Pca2_1 HfO2 (011) slab in vacuum (8 cation layers), polar axis c, with 3 × (O replaced by NH) on each face per 37 Å² cell by PBEsol on r²SCAN+rVV10 geometries (remark: not checked against measurements; it may have no barrier to the lower form; sensitive to the arrangement of H; only metastable) => vacuum level (VL) offset of the +P face with respect to the −P face -0.76 eV